{"compound": "Bi5Cu4S10 (bismuth copper sulfide)", "space_group": "C2/m", "system": "r2SCAN-relaxed structure, b < c < a", "method": "PBEsol + Boltzmann transport with a constant relaxation time", "remark": "the same calculation in r2SCAN missed its lab check on Hall coefficients for a constant mean free path; a component's sign depends on the scattering that is assumed; so anisotropic that a polycrystal's value can lie far from the mean", "direction-averaged ordinary low-field Hall coefficient RH at 295 K (negative for electrons) [×10⁻¹⁰ m³/C]": 2.58}
{"compound": "a-InZnO (In:Zn = 1:2)", "system": "13 O atoms (those within 4 Å of the defect) at an O vacancy holding one H (charge +1; as H on metal; the missing O was bonded to 4 In; nearest metals In at 1.9 Å, In at 2.2 Å, In at 2.5 Å, Zn at 2.9 Å and In at 2.9 Å)", "method": "r2SCAN", "remark": "not checked against measurements; a learned potential made the glass; without the cell's charged background, about 0.2 eV higher per unit of positive charge", "average initial-state O 1s BE shift vs. the same atoms in the defect-free cell [eV]": 0.08}